DFT results

Task: estimate the LAK on r²SCAN geometries result for an O atom (bonded to 2 In and 2 Ga; 4.00 Å from the defect) at interstitial H (charge -1; as a hydroxyl; nearest metals Zn at 2.6 Å, Zn at 2.7 Å, Ga at 2.7 Å, In at 2.8 Å and Ga at 2.9 Å) in amorphous InGaZnO_x (In/Ga/Zn molar ratio 1/3/2) (remark: such values missed their lab check; a learned potential made the glass; metals trap two of the electrons, and in HSE06 such forms are almost never as stable as charge +1).
Answer: nuclear quadrupole coupling constant C_Q of ¹⁷O -2.74 MHz